First-principles data

MoSi₂ in I4/mmm, no. 139, free-standing (101) slab, 1.19 nm thick,, 12 atomic layers, both faces Si-terminated and cut 0.99 Å above the next Mo layer, with 7.4 O atoms/nm² adsorbed in an ordered layer on the top face | r2SCAN meta-GGA | relaxed interlayer spacing d_1,2 (layers numbered from the top) 1.013 Å | relaxed interlayer spacing d_2,3 (layers numbered from the top) 0.918 Å | relaxed interlayer spacing d_3,4 (layers numbered from the top) 1.019 Å
NbSi₂ in P6₂22, no. 180, free-standing (101̄1) slab, 0.78 nm thick,, 20 atomic layers, both faces Si-terminated and cut 0.67 Å above the next Si layer | r2SCAN meta-GGA (remark: partly reconstructed from the ideal cut) | relaxed d_1,2 (top layer = 1, negative for inverted layer order) -0.440 Å | relaxed interlayer spacing d_2,3 (layers numbered from the top) 1.057 Å | relaxed interlayer spacing d_3,4 (layers numbered from the top) 0.471 Å
MoP in P6̄m2, no. 187, free-standing (112̄0) slab, 1.13 nm thick,, 7 atomic layers, with 5.6 N atoms/nm² adsorbed in an ordered layer on the top face | r2SCAN meta-GGA (remark: magnetic here, unlike the bulk, perhaps spuriously) | relaxed interlayer spacing d_1,2 (layers numbered from the top) 1.693 Å | relaxed interlayer spacing d_2,3 (layers numbered from the top) 1.648 Å | relaxed interlayer spacing d_3,4 (layers numbered from the top) 1.616 Å
ZrSi2 in Cmcm, free-standing 1.19 nm thick (110) film, 20 atomic layers, both faces Si-terminated and cut 0.37 Å above the next Si layer | r2SCAN meta-GGA | relaxed interlayer spacing d_1,2 (layers numbered from the top) 0.333 Å | relaxed interlayer spacing d_2,3 (layers numbered from the top) 1.014 Å | relaxed interlayer spacing d_3,4 (layers numbered from the top) 0.331 Å